{"formula": "CuSnO2", "sg": "P4mm", "case": "sheet, 2 layers", "xc": "rev-vdW-DF2", "remark": "doubtful", "work function [eV]": 5.37}